Crystal, Symmetry, System, Functional, Remark, Result
trigonal Ba3SrTa2O9, P-3m1, "(0001) biaxial strain, ε = +2%", EV93, -, ⟨ε_∞⟩ 4.261; zero-frequency electronic refractive index (directional average) 2.064; optical birefringence (extraordinary minus ordinary) -0.060
Ba2LaTaO6, C2/m, at 2.5 GPa, r²SCAN+D3(BJ)+SOC, -, theoretical energy gap 4.15 eV
hexagonal ZnCuP, P-62m, -, LDA, doubtful: it includes the strain energy of another functional's geometry, E_form 0.01 eV atom⁻¹
monoclinic HfZrSn2S8, Cm, -, rVV10, -, incompressibility 37 GPa